According to GGA-PBEsol, H at the Σ9 (114)[1-10] symmetric tilt grain boundary in fcc Ir (0.8 solute atoms per nm²) (remark: the same calculation in r2SCAN missed its lab check; a lower structure may exist) has a segregation energy from its most stable site in bulk Ir (negative if bound) (most stable site) of -0.76 eV.